Calculated properties

## ordered Mg$_{0.5}$Zn$_{0.5}$O in #160
PBEsol results
calculated bandgap: 1.60 eV
expt.: Mg0.5Zn0.5O (alloy): band gap = 4.5 eV (film, metastable solid solution)

## rutile ZnF2 in P42/mnm
GW (G0W0 from PBE) results
calculated bandgap: 6.81 eV
expt.: band gap = 7.0 eV